CHCHCHCCH adsorbed on Si-terminated NbSi2(10-12) by optB88-vdW//rev-vdW-DF2 (remark: the same calculation in rev-vdW-DF2 missed its lab check) -> energy of formation from CH4(g) and H2(g) 4.74 eV
single Cl-for-O substitution in an amorphous InGaZnO4 model obtained by cooling at 3 K ps⁻¹, mean over sites, Fermi level at the conduction band minimum, against ½Cl2 and ½O2 by r2SCAN (remark: a learned potential made the glass; not checked against measurements) -> formation energy of the defect in the +1 charge state 1.56 eV
CH2C(CH)O/Ru(10-15) by r2SCAN+rVV10//rev-vdW-DF2 (remark: the same calculation in rev-vdW-DF2 missed its lab check) -> formation energy taking CH4(g), H2O(g) and H2(g) as reference states 2.22 eV
NH adsorbed on Al/Ni-terminated NiAl(110) precovered with 10.7 O per nm², 0.94 nm² cell by optB88-vdW//rev-vdW-DF2 (remark: the same calculation in rev-vdW-DF2 missed its lab check on clean surfaces; the surface itself rearranges; the layer rearranges into a higher form than its reference, and a lower one may exist) -> energy of formation from NH3(g) and H2(g) -0.32 eV, ΔΔE_ads vs. clean surface (positive = weaker binding) 0.10 eV
oxygen vacancy near the a-ZrO2/a-Al2O3 interface, 0.3 Å into the amorphous Al2O3 from interface 2, at a site bonded to 1 Al + 2 Zr, Fermi level at the VBM of amorphous ZrO2, against O2 molecules by r2SCAN (remark: one site in one model; not checked against measurements) -> formation energy, charge state +1 3.47 eV, formation energy, charge state 0 6.30 eV
RuCp adsorbed on Ru/Si-terminated CsCl-type RuSi(110) by optB88-vdW//rev-vdW-DF2 (remark: the same calculation in rev-vdW-DF2 missed its lab check) -> ΔEf (vs. Ru(s), CH4(g), H2(g)) 5.32 eV
CH2CH2OH/Mo(110) by optB88-vdW//rev-vdW-DF2 (remark: the same calculation in rev-vdW-DF2 missed its lab check) -> formation energy taking CH4(g), H2O(g) and H2(g) as reference states 0.89 eV
Mo(OH)Cl4 on tetragonal MoSi2(112) with Si termination by optB88-vdW//rev-vdW-DF2 (remark: the same calculation in rev-vdW-DF2 missed its lab check) -> formation energy (reference phases: Mo(s), HCl(g), H2O(g), H2(g)) -4.57 eV
Ir(CO) adsorbed on Ir(111) by rev-vdW-DF2 (remark: this method missed its lab check) -> formation energy (reference phases: Ir(s), CH4(g), H2O(g), H2(g)) 2.29 eV
O-site Cl in amorphous Ga-Zn mixed oxide ([Ga]:[Zn] = 5:1), at an O site originally bonded to Ga at 1.84 Å, Ga at 1.92 Å, Ga at 1.96 Å, Fermi level at the conduction band minimum, against ½Cl2 and ½O2 by DD-PBE0 (remark: a learned potential made the glass; not checked against measurements; one site in one model) -> formation energy of the defect in the +1 charge state 3.57 eV, formation energy of the defect in the -1 charge state 3.35 eV
O vacancy near the interface of amorphous Al2O3 on bixbyite In2O3(001), 1.2 Å into the amorphous Al2O3 from interface 1, at a site bonded to 2 Al + 1 In, Fermi level at the VBM of bixbyite In2O3, against O2 molecules by r2SCAN (remark: one site in one model; a lower structure may be missing; not checked against measurements) -> formation energy, charge state +2 -0.26 eV
interstitial C near the SiO2/4H-SiC interfaces on both polar faces, 4.2 Å into the 4H-SiC from interface 1, the Si face, (0001), of 4H-SiC against SiO2, bonded to 1 C + 2 Si at charge +2, bonded to 1 C + 3 Si at charge -2, Fermi level at the VBM of 4H-SiC, against graphite by HISS (remark: one site in one model; a lower state of another sort isn't counted; not checked against measurements) -> formation energy, charge state +1 4.29 eV, formation energy, charge state 0 5.98 eV
O-site N in amorphous Ga-Zn mixed oxide ([Ga]:[Zn] = 2:1), at an O site originally bonded to Ga at 1.94 Å, Zn at 1.97 Å, Zn at 1.98 Å, Ga at 2.13 Å, Fermi level at the conduction band minimum, against ½N2 and ½O2 by DD-PBE0 (remark: a learned potential made the glass; not checked against measurements, and a related check on crystals missed; one site in one model) -> formation energy of the defect in the +1 charge state 7.25 eV, formation energy of the defect in the -1 charge state 2.25 eV
fluorine substituting for oxygen in amorphous indium gallium zinc oxide (In:Ga:Zn = 1:1:2), at an O site originally bonded to Zn at 1.93 Å, Zn at 2.01 Å, In at 2.08 Å, Zn at 2.11 Å, Fermi level at the conduction band minimum, against ½F2 and ½O2 by DD-PBE0 (remark: a learned potential made the glass; not checked against measurements; one site in one model) -> formation energy of the defect in the +1 charge state -0.48 eV, formation energy of the defect in the -1 charge state -0.69 eV
an interstitial O2 molecule in amorphous In-Zn oxide (In:Zn = 1:1), at a site beside a void where it rests at charge 0 as a triplet O2 molecule, with O bonded to no metal, and O bonded to no metal, Fermi level at the conduction band minimum, against O2 gas by HSE06 (relaxed in HSE06) (remark: a learned potential made the glass; not checked against measurements, and a related check on crystals missed; without dispersion; one site in one model) -> formation energy of the defect in the 0 charge state 0.97 eV, formation energy of the defect in the -1 charge state 1.00 eV, formation energy of the defect in the -2 charge state 0.76 eV
SiCH3/Cu(111) by optB88-vdW//rev-vdW-DF2 (remark: the same calculation in rev-vdW-DF2 missed its lab check) -> formation energy taking CH4(g), SiH4(g) and H2(g) as reference states 0.13 eV